First-principles data

rhombohedral Bi2Se3 (R-3m), Si on Se's site, on the 6c site with 3 Bi neighbours at a mean 2.85 Å / DD-RSH-CAM / nearest-neighbor Si-Se distance (charge state +4): 2.36 Å / Si dopant offset from the lattice site at q = +4: 2.20 Å / nearest-neighbor Si-Se distance (charge state 0): 2.38 Å / Si dopant offset from the lattice site at q = 0: 0.44 Å